Calculated properties

Calculations on Ba₂CuFeO₃S (space group P4/nmm) with PBEsol+DMFT yield a maximum PM-phase persistent d-shell moment of 4.676 μB and a maximum equal-time d-shell moment of 4.706 μB.

With PBEsol+DMFT, we obtain for Fe3Co3Pt2 (space group Fmmm) a maximum PM-phase persistent d-shell moment of 2.255 μB and a maximum equal-time d-shell moment of 2.627 μB.

Calculations on Cu₂MnGeS₄ (space group I-42m) ((001) in-plane biaxial strain of -1%) with PBEsol+DMFT yield a maximum PM-phase persistent d-shell moment of 4.749 μB and a maximum equal-time d-shell moment of 4.777 μB.

Calculations on iron selenide (FeSe₄) (space group C2/m) (constrained to the RuSe₄ lattice) with PBEsol+DMFT yield a maximum PM-phase persistent d-shell moment of 0.583 μB, a maximum equal-time d-shell moment of 1.693 μB and a quasi-particle mass in units of the bare band mass of 1.593.